DFT results

SrRh4Sb2 in No. 140, start: r²SCAN by G₀W₀@r²SCAN => excited-electron lifetime at 2 eV from one-shot GW 5.1 fs, mean free path for inelastic scattering of 2 eV electrons at the G0W0 level 2.4 nm, G0W0 hole lifetime at 2 eV 2.7 fs, inelastic scattering length of holes at 2 eV in the G0W0 approximation 0.5 nm, mean free path for inelastic scattering of 5 eV electrons at the G0W0 level 0.91 nm
corundum-type Ti2O3 in R-3c, wavelength: 1240, thickness: 10 by r2SCAN (remark: only rough, in a semimetal) => intermediate-to-maximum principal plasma frequency ratio 1
Nb3GaN in Cmcm by Boltzmann equation in r²SCAN (remark: without scattering by electrons; metallic, and in good metals electrons carry most of the heat; the lattice part leaves out scattering by electrons, so may be too high) => ratio of κL in the most conductive direction to that in the least conductive at 300 K (Boltzmann transport, r²SCAN) 1.71, lattice thermal conductivity along the least conductive direction at 300 K (BTE, r2SCAN) 11.57 W m-1 K-1, average lattice thermal conductivity at 300 K (r2SCAN) 15.8 W m-1 K-1
Zn2AsI in I-42d, temperature: 300 by PBEsol => c-axis lattice thermal conductivity at 300 K (BTE, PBEsol) 1.56 W m-1 K-1
TlDy3Te2 in Immm, temperature: 300 by Boltzmann equation in the hybrid HSE06 => mode-averaged relative phonon linewidth ⟨Γ/ω⟩ (HSE06 + BTE, 300 K) 0.72 %, off-diagonal share of the lattice thermal conductivity at 300 K in an HSE06 BTE calculation 1.57 %
CN in Pnnm by r2SCAN => Debye-averaged speed of sound 10.78 km/s, maximum sound velocity over all directions 18.86 km/s, minimum sound velocity over all directions 7.63 km/s, acoustic impedance Z (polycrystal) 53.9 MRayl, Cahill–Watson–Pohl κL,min at T = 300 K 1.86 W m-1 K-1
TmMn6Si6(10-11) surface in No. 191 by r2SCAN => surface energy γ 1.91 J/m²
CsO3 in P21/c, (10-1) surface by r2SCAN => surface energy γ 0.12 J/m²